At the r2SCAN level, Cl incorporated on the N sublattice (Cl_{N}) (next to 3 Hf and 3 Zr) in Hf3Zr4TiN8 (hafnium zirconium titanium nitride) (R-3m) (1 out of 16) shows a density of states within about 0.4 eV of the Fermi level of 0.345 states/eV per atom.

According to HSE06, Ga incorporated on the Pd sublattice (Ga_{Pd}) in CsCl-type AlPd (25% Ga-doped) has a density of states within about 0.4 eV of the Fermi level of 0.233 states/eV per atom.